Calculated properties

NaBi2TaO6 [R3], +3% biaxial strain in the (10-10) plane; PBEsol; mean atomic volume: 14.7 Å3/atom
CsIrS2 [R3m]; PBEsol; directionally averaged long-wavelength refractive index: 3.092
Ca2SrBr6 [P-62m]; PBEsol; calculated band gap Eg: 3.73 eV
BaSrMgAs2 [Cmc21], at 2 GPa; PBEsol; mean atomic volume: 28.2 Å3/atom
SrRu2GeAs [I4mm]; LDA; D(E) averaged from about 0.4 eV below to about 0.4 eV above EF: 0.478 states/eV per atom
WMo2Cr [F-43m], -0.75% biaxial strain in the (001) plane; LDA; mean atomic volume: 14.0 Å3/atom
TaWMo2N4 [P-3m1], at 6 GPa; LDA; mean atomic volume: 9.8 Å3/atom
TiSi4TaC6 [P3m1], -1.2% biaxial strain in the (10-10) plane; WC (remark: doubtful: the average over energy may be far from the value at the Fermi level itself, and can even change the other way); D(E) averaged from about 0.4 eV below to about 0.4 eV above EF: 0.168 states/eV per atom
ordered SbSeBr0.5Cl0.5 [Pm]; PET-OMat-S+D3(BJ) (machine-learned potential); largest normal-mode wavenumber at the simulation cell's Brillouin-zone center: 219.3 cm^-1; ΔH_mix relative to SbSeCl (P3m1) and SbSeBr (P3m1): 0.936 meV atom⁻¹
AsN [Cm]; r2SCANh; calculated band gap Eg: 2.38 eV
Mo2GaC MAX phase [P63/mmc]; PBEsol (remark: without LO-TO splitting); highest Γ-point phonon frequency: 634 cm^-1
ordered Cd0.4Hg0.6S0.2Se0.8 [R3m]; MACE-MPA-0 (machine-learned potential); lowest optical phonon frequency at Γ (imaginary shown as negative): 18.09 cm^-1
TlPbGaH6 [P3m1]; HSE06; ΔHf: 0.31 eV atom⁻¹
Ni2CuIn [P4/mmm]; r²SCAN; electron-phonon resistivity at 300 K: 7.7 μΩ cm
Mg6GeO8 [Fm-3m], at 3 GPa; PBEsol (remark: without LO-TO splitting); highest Γ-point phonon frequency: 609 cm^-1
TaCu [P-6m2], on the lattice of TaAl; HSE06; calculated band gap Eg: 0.00 eV
Fe6AlGe [P4/mmm]; r²SCAN; mean atomic volume: 12.2 Å3/atom
ScRhCu2 [I4/mmm]; r2SCAN-L; calculated band gap Eg: 0.00 eV
elemental phosphorus [R-3m], at 6 GPa; DD-r2SCANH; calculated min. direct gap: 1.712 eV [expt.: P (black phosphorus, Cmce) at ambient pressure: band gap 0.3 eV (direct)]
Hf2SnS4Se2 [P-3m1]; vdW-DF-cx; ΔHf: -1.25 eV atom⁻¹
Ba3Ca [Cmmm]; r2SCAN+SOC; D(E) averaged from about 0.2 eV below to about 0.2 eV above EF: 1.246 states/eV per atom
Cd3ZnSTe3 [R3m], +1.5% biaxial strain in the (11-20) plane; Stillinger-Weber (force field); mean atomic volume: 30.6 Å3/atom
AsTeS2 [P1]; HISS; calculated band gap Eg: 1.35 eV
Zr2CSi [P63/mmc]; r²SCAN; D(E) averaged from about 0.2 eV below to about 0.2 eV above EF: 0.360 states/eV per atom